First-principles data

| compound | space group | case | method | volume [Å3/atom] |
|---|---|---|---|---|
| monoclinic NaScSTe | P21/m | Pm order with 56% unlike pairs | PET-OMAD-S (machine-learned potential) | 23.6 |
| Lu6Ni2Ga | Immm | - | GGA-PBE | 22.7 |
| GeSi3 | Imm2 | +0.5% biaxial strain in the (010) plane | GGA-PBEsol | 20.9 |
| trigonal Ru3PtNi3Ge4 | P3m1 | -0.75% biaxial strain in the (0001) plane | MACE-MPA-0 (machine-learned potential) | 14.1 |
| monoclinic Hf3TiTe8 | P2/m | -0.75% biaxial strain in the (001) plane | PBE+D3(BJ) | 27.3 |
| MgCd2NiO4 | P3m1 | - | r²SCAN | 13.8 |
| TlGaSeTe | Fmmm | +1% uniaxial strain along [100] | PET-OMat-S (machine-learned potential) | 30.5 |
| trigonal lanthanum yttrium oxide | P3m1 | - | GGA-PBEsol | 14.6 |